DFT results

At the DFT-r2SCAN level, hcp Ho in P63/mmc shows a total magnetic moment μ$_{tot}$ excluding 4f electrons of 0.59 μB per formula unit, a magnetic polarization J with 4f moments omitted of 0.22 T and a Fermi-level spin polarization in percent (4f moments excluded) of -1.